Computed values

Hf2Pt3Ni3 (P63/mmc), Ti substituting for Hf (site 2 of 2), 1 in 12; r²SCAN+rVV10; density of states within about 0.4 eV of the Fermi energy: 0.215 states/eV per atom
Sr2Pd2Bi3, (100) film, about 11 Å thick (on the ordered crystal's own axes), with Sb for the outermost Bi; vdW-DF-cx; density of states within about 0.2 eV of the Fermi energy: 0.311 states/eV per atom